Calculated properties

WC gives Cu$_{2}$ScGaO$_{4}$ [P312, no. 149] (remark: doubtful: it includes the strain energy of another functional's geometry) a ΔE relative to the P-3m1 configuration of 8.705 meV/atom.
PBE predicts that ordered Hf$_{0.25}$Zr$_{0.75}$O$_{2}$ [I-42m, no. 121] (+1.5% uniaxial strain along [001]) has a mean lateral strain ε$_{lat}$ of -0.139 %.
PBEsol gives L12 CuPt$_{3}$ (+1.2% shear strain between [110] and [001]) (remark: doubtful) an average Fermi velocity of 4.031 10⁵ m/s.
GFN1-xTB (tight binding) gives ordered Sn$_{0.5}$Ge$_{0.5}$C$_{7}$ [P-42m, no. 111] a bulk modulus K of 371 GPa.